Simulation summary

NH₃* → NH₂* + H* on Mo(321) already carrying 9.0 × 10¹⁴ C adatoms/cm², surface cell area 1.11 nm² by RPBE//rev-vdW-DF2 (remark: the surface itself rearranges; the layer rearranges into a higher form than its reference, and a lower one may exist; the search may have missed a lower arrangement of the layer; may include a further rebuilding of the surface) -> reverse activation energy relative to the separately adsorbed products 1.52 eV